First-principles data

CoNiSi₄ in P4/mmm, tetragonal, dilute solid solution of phosphorus / DFT (LDA) / heat of solution of P: 0.00 eV / heat of solution of P at saturation: 0.50 eV / change of volume by one atom of P: -0.2 Å³
Cr2B in I4/mcm, dilute P solute / DFT-r2SCAN / heat of solution of P: -0.40 eV / heat of solution of P at saturation: 0.82 eV / change of volume by one atom of P: 5.9 Å³
Co₆AlSi in P4/mmm, tetragonal, dilute solid solution of phosphorus / DFT-r2SCAN / heat of solution of P: -0.88 eV / heat of solution of P at saturation: 0.49 eV / change of volume by one atom of P: -1.9 Å³
MnCo4Ge6 in I-42m, dilute P solute / DFT-r2SCAN / heat of solution of P: -0.32 eV / heat of solution of P at saturation: 0.76 eV / change of volume by one atom of P: -3.5 Å³